[r2SCAN-L] pyrite-type ruthenia, P_Ru, 1 of 8 replaced: electronic density of states near the Fermi level (within about 0.4 eV) = 0.616 states/eV per atom
[r2SCAN meta-GGA] Sc₃AgAl₃Ge₂ (space group P31m, #157), V_Al⁰, 27-site supercell: electronic density of states near the Fermi level (within about 0.4 eV) = 0.463 states/eV per atom
[r2SCAN+rVV10] Co₅Se₈ (space group I4̄m2, #119), Oᵢ⁰, 26-site supercell: electronic density of states near the Fermi level (within about 0.4 eV) = 0.586 states/eV per atom
[HSE06 hybrid DFT] NaZr₂AsTe₂ (space group R3̄m, #166): electronic density of states near the Fermi level (within about 0.4 eV) = 0.252 states/eV per atom
[MS-PBEl] Ti₃TaC₂N₂ (space group R3̄m, #166), substitutional vanadium impurity at the Ta site, 1 of 4 replaced: electronic density of states near the Fermi level (within about 0.4 eV) = 0.372 states/eV per atom
[DFT-LDA] Zr₆FeBi₂ (space group P31m, #157), V_Zr⁰ (14-fold site), 27-site supercell: electronic density of states near the Fermi level (within about 0.4 eV) = 0.973 states/eV per atom
[DFT (PBEsol)] Fe5Co4Ni (space group P4/m): electronic density of states near the Fermi level (within about 0.4 eV) = 0.993 states/eV per atom, spin polarisation near the Fermi level = -68.30 %, highest spin magnetic moment among all atomic sites = 2.701 Bohr magnetons
[r2SCAN meta-GGA] Mn₅Fe₃ (space group Cmmm, #65), V_Fe⁰ (next to 4 Fe and 8 Mn), 32-site supercell (remark: doubtful: the cell may not be fully relaxed): electronic density of states near the Fermi level (within about 0.4 eV) = 0.877 states/eV per atom, spin polarisation near the Fermi level = -17.88 %, total spin magnetic moment of the cell = 99.32 Bohr magnetons, highest spin magnetic moment among all atomic sites = 3.560 Bohr magnetons
[HSE06 hybrid DFT] CaCu5-type SrPt₅, V_Pt⁰ (6-fold site), 36-site supercell: electronic density of states near the Fermi level (within about 0.4 eV) = 0.527 states/eV per atom
[HSE06 hybrid DFT] Au₂InBi (space group P6̄m2, #187): electronic density of states near the Fermi level (within about 0.4 eV) = 0.318 states/eV per atom
[r2SCAN meta-GGA] Mo₂CSi (space group P6̄m2, #187), V_Si⁰, 36-site supercell: electronic density of states near the Fermi level (within about 0.4 eV) = 0.527 states/eV per atom
[WC] Co₅NiGa₆ (space group Cmmm, #65): electronic density of states near the Fermi level (within about 0.4 eV) = 0.594 states/eV per atom, spin polarisation near the Fermi level = 10.00 %, highest spin magnetic moment among all atomic sites = 0.304 Bohr magnetons
[r2SCAN+D3(BJ)] Sc₂Zn₃Al (space group P6₃/mmc, #194), V_Zn⁰, 36-site supercell: electronic density of states near the Fermi level (within about 0.4 eV) = 0.710 states/eV per atom
[TM] TaWMo₂P₄ (space group P3m1, #156): electronic density of states near the Fermi level (within about 0.4 eV) = 0.410 states/eV per atom
[r2SCAN meta-GGA] TiNb₂Sn (space group P4₂/mmc, #131), Sn_Nb⁰, 32-site supercell (remark: doubtful: the average over energy may be far from the value at the Fermi level itself, and can even change the other way): electronic density of states near the Fermi level (within about 0.4 eV) = 0.988 states/eV per atom
[HSEsol] HfPdAgAl (space group F4̄3m, #216), Sn_Al, 1 of 8 replaced: electronic density of states near the Fermi level (within about 0.4 eV) = 0.274 states/eV per atom
[HSE06 hybrid DFT] Ti₂MoAlC₂ (space group P6₃mc, #186): electronic density of states near the Fermi level (within about 0.4 eV) = 0.268 states/eV per atom
[SCAN] Ca2PtLi (space group Cm): electronic density of states near the Fermi level (within about 0.4 eV) = 0.508 states/eV per atom
[DFT-LDA] ZrTiWTe₆ (space group P312, #149): electronic density of states near the Fermi level (within about 0.4 eV) = 0.591 states/eV per atom
[DFT (PBEsol)] RhNi₄CuAl₆ (space group Amm2, #38), V_Ni⁰ (site 1 of 4), 24-site supercell: electronic density of states near the Fermi level (within about 0.4 eV) = 0.399 states/eV per atom
[r2SCAN meta-GGA] Y₃PBi₂ (space group P3̄m1, #164): electronic density of states near the Fermi level (within about 0.4 eV) = 0.171 states/eV per atom
[DFT-LDA] Si₂CGe (space group Pmm2, #25), V_Ge⁰ (site 2 of 3), 48-site supercell: electronic density of states near the Fermi level (within about 0.4 eV) = 0.127 states/eV per atom
[HSE06 hybrid DFT] YPd2Zn4 (space group P42/mnm), neutral Pd vacancy, 28-atom cell: electronic density of states near the Fermi level (within about 0.4 eV) = 0.322 states/eV per atom
[r2SCAN meta-GGA] TaMoSiC₃ (space group P3m1, #156), N_C (next to 3 Mo and 1 Ta), 1 of 12 replaced (remark: doubtful: the average over energy may be far from the value at the Fermi level itself, and can even change the other way): electronic density of states near the Fermi level (within about 0.4 eV) = 0.396 states/eV per atom
[HSE03+SOC] Sc3Zr (space group C2/m), Ti substituting for Sc (site 1 of 3), 1 in 24: electronic density of states near the Fermi level (within about 0.4 eV) = 1.290 states/eV per atom
[HSE06 hybrid DFT] CsAgCl₃ (space group I4/mmm, #139), Ba_Cs, 1 of 6 replaced (remark: doubtful: a missing or small moment may come from starting with too little spin, or none): electronic density of states near the Fermi level (within about 0.4 eV) = 0.182 states/eV per atom
[r2SCAN+SOC] Ca2Ir2GaSi (space group P4mm), Y substituting for Ca (8-fold site), 1 in 8: electronic density of states near the Fermi level (within about 0.4 eV) = 0.421 states/eV per atom
[GAM] Fe5Sn (space group P-3m1), neutral Sn-on-Fe antisite (next to 12 Fe and 2 Sn), 36-atom cell: electronic density of states near the Fermi level (within about 0.4 eV) = 0.622 states/eV per atom, spin polarisation near the Fermi level = -46.60 %, total spin magnetic moment of the cell = 74.18 Bohr magnetons, highest spin magnetic moment among all atomic sites = 2.725 Bohr magnetons
[r2SCAN meta-GGA] magnetite (triiron tetraoxide), P_O, 12.5% P doping: electronic density of states near the Fermi level (within about 0.4 eV) = 0.494 states/eV per atom, spin polarisation near the Fermi level = -96.98 %, highest spin magnetic moment among all atomic sites = 3.880 Bohr magnetons
[DFT (PBEsol)] dimanganese boride (space group I4/mcm, #140), Co_Mn, 1 of 16 replaced: electronic density of states near the Fermi level (within about 0.4 eV) = 1.001 states/eV per atom, spin polarisation near the Fermi level = 5.36 %, highest spin magnetic moment among all atomic sites = 0.806 Bohr magnetons
[r2SCAN+D3(BJ)] Ba₃CaIr₂O₉ (space group P3̄m1, #164): electronic density of states near the Fermi level (within about 0.4 eV) = 0.260 states/eV per atom, spin polarisation near the Fermi level = -53.67 %, highest spin magnetic moment among all atomic sites = 0.942 Bohr magnetons
[r2SCAN+SOC] BaLaPt₈B₂ (space group P6/mmm, #191): electronic density of states near the Fermi level (within about 0.4 eV) = 0.422 states/eV per atom